{"compound": "Cm2TeS2", "space_group": "P-3m1", "method": "r2SCAN+rVV10", "electron mass (in the ab plane) [m_e]": 1.6, "electron mass (along c) [m_e]": 1.3}
{"compound": "Cu2Al2SeS3", "space_group": "C2", "method": "r2SCAN", "electron mass (at 7° from the normal to the ab plane) [m_e]": 0.26, "electron mass (along b) [m_e]": 0.28, "electron mass (at 7° from a) [m_e]": 0.30}
{"compound": "Cs2BaPbSb2", "space_group": "Pmc2_1", "method": "r2SCAN+rVV10", "electron mass (along a) [m_e]": 0.17, "electron mass (along c) [m_e]": 2.0, "electron mass (along b) [m_e]": 3.0}
{"compound": "C10H8ClN3O4", "space_group": "P-1", "method": "r2SCAN+rVV10", "electron mass (at 5° from the normal to the ac plane) [m_e]": 0.97, "electron mass (at 2° from a) [m_e]": 3.0, "electron mass (at 5° from the normal to the ab plane) [m_e]": 4.2}
{"compound": "As2SeS2", "space_group": "R-3m", "method": "r2SCAN+rVV10", "electron mass (in the ab plane) [m_e]": 0.16, "electron mass (along c) [m_e]": 2.0}
{"compound": "Sr4Zr3TiO12", "space_group": "P-1", "method": "r2SCAN", "electron mass (along b) [m_e]": 0.57, "electron mass (along a) [m_e]": 0.62}
{"compound": "CoW2Cl10", "space_group": "Cc", "method": "r2SCAN+U+rVV10", "electron mass (at 27° from the normal to the bc plane) [m_e]": 1.4, "electron mass (at 2° from [10−1]) [m_e]": 3.5}
{"compound": "CsAgV2Cl8", "space_group": "P-3", "method": "r2SCAN+U+rVV10", "electron mass (in the ab plane) [m_e]": 12, "electron mass (along c) [m_e]": 18}
{"compound": "CsNaOs2O8", "space_group": "P-3m1", "method": "r2SCAN", "electron mass (in the ab plane) [m_e]": 8.9}
{"compound": "C10H12I2N2", "space_group": "P-1", "method": "r2SCAN+rVV10", "electron mass (at 7° from a) [m_e]": 3.1, "electron mass (at 15° from b) [m_e]": 7.4, "electron mass (at 2° from the normal to the ab plane) [m_e]": 26}
{"compound": "CsN3S2O4", "space_group": "P2_1/c", "method": "r2SCAN", "electron mass (along b) [m_e]": 20, "electron mass (at 14° from c) [m_e]": 30}
{"compound": "HfTi2Ni4Sb4", "space_group": "I-42m", "method": "r2SCAN", "electron mass (in the ab plane) [m_e]": 2.1, "electron mass (along c) [m_e]": 0.65}
{"compound": "Ag2NiI4", "space_group": "Fmm2", "method": "r2SCAN+U+rVV10", "electron mass (along c) [m_e]": 15, "electron mass (along b) [m_e]": 16, "electron mass (along a) [m_e]": 49}
{"compound": "zinc metavanadate", "space_group": "C2/c", "method": "r2SCAN", "electron mass (along b) [m_e]": 2.0, "electron mass (at 12° from c) [m_e]": 2.9, "electron mass (at 12° from the normal to the bc plane) [m_e]": 11}
{"compound": "SrGe3S4", "space_group": "Pm", "method": "r2SCAN", "electron mass (along b) [m_e]": 0.20, "electron mass (at 6° from a) [m_e]": 0.26, "electron mass (at 6° from the normal to the ab plane) [m_e]": 4.2}
{"compound": "KCuThS3", "space_group": "Cmcm", "method": "r2SCAN", "electron mass (along a) [m_e]": 0.78, "electron mass (along b) [m_e]": 1.2, "electron mass (along c) [m_e]": 1.9}
{"compound": "lithium orthotantalate", "space_group": "C2/m", "method": "r2SCAN", "electron mass (along b) [m_e]": 0.45, "electron mass (at 5° from a) [m_e]": 1.8, "electron mass (at 5° from the normal to the ab plane) [m_e]": 20}
{"compound": "Cs3Pb2F7", "space_group": "I4/mmm", "method": "r2SCAN", "electron mass (in the ab plane) [m_e]": 0.47, "electron mass (along c) [m_e]": 1.4}
{"compound": "V9Te8", "space_group": "P1", "method": "r2SCAN", "electron mass (at 12° from [10−1]) [m_e]": 6.5, "electron mass (at 5° from [110]) [m_e]": 18, "electron mass (at 16° from [1−11]) [m_e]": 33}
{"compound": "tungstic oxide", "space_group": "P-42_1m", "method": "r2SCAN", "electron mass (in the ab plane) [m_e]": 0.85, "electron mass (along c) [m_e]": 4.5, "expt.": "WO3 (P21/c): electron mass = 0.9 m_e (298 K, approximate value)"}
{"compound": "NaTiSi2O6", "space_group": "P-1", "method": "r2SCAN+U", "electron mass (along b) [m_e]": 6.6}
{"compound": "AgSbTeO6", "space_group": "P-31c", "method": "r2SCAN", "electron mass (in the ab plane) [m_e]": 0.31, "electron mass (along c) [m_e]": 0.46}
{"compound": "Cs3Ho2ScTe6", "space_group": "C2/m", "method": "r2SCAN+rVV10", "electron mass (along a) [m_e]": 0.46, "electron mass (along b) [m_e]": 0.47, "electron mass (normal to the ab plane) [m_e]": 0.70}
{"compound": "RaNiAtO6", "space_group": "C2", "method": "r2SCAN+U", "electron mass (at 22° from [101]) [m_e]": 1.6, "electron mass (along b) [m_e]": 3.9, "electron mass (at 15° from [10−1]) [m_e]": 7.5}
{"compound": "GaMoO4", "space_group": "I4_1md", "method": "r2SCAN+U", "electron mass (in the ab plane) [m_e]": 3.2, "electron mass (along c) [m_e]": 4.8}
{"compound": "C8H20Cl4CuN2O4", "space_group": "P21/c", "method": "r2SCAN+rVV10", "electron mass (along c) [m_e]": 2.6, "electron mass (along b) [m_e]": 2.9}
{"compound": "Tl2YInBr6", "space_group": "R3", "method": "r2SCAN+rVV10", "electron mass (in the ab plane) [m_e]": 3.3, "electron mass (along c) [m_e]": 0.78}
{"compound": "Cs2U(BO3)2", "space_group": "R-3m", "method": "r2SCAN+U", "electron mass (in the ab plane) [m_e]": 2.1, "electron mass (along c) [m_e]": 5.6}
{"compound": "Y3TaO7", "space_group": "P-1", "method": "r2SCAN", "electron mass (at 5° from c) [m_e]": 0.98, "electron mass (at 8° from the normal to the ac plane) [m_e]": 2.3}
{"compound": "C12H12N2O4S2", "space_group": "C2/c", "method": "r2SCAN+rVV10", "electron mass (along b) [m_e]": 2.4, "electron mass (normal to the ab plane) [m_e]": 3.9, "electron mass (along a) [m_e]": 31}
{"compound": "V3O3(PO4)2", "space_group": "P2_1/c", "method": "r2SCAN+U", "electron mass (at 14° from [101]) [m_e]": 6.5, "electron mass (at 3° from [10−1]) [m_e]": 16, "electron mass (along b) [m_e]": 27}
{"compound": "La3CuSe6", "space_group": "P2_1/m", "method": "r2SCAN+rVV10", "electron mass (along b) [m_e]": 0.080, "electron mass (at 6° from [10−1]) [m_e]": 4.9, "electron mass (at 13° from [101]) [m_e]": 6.5}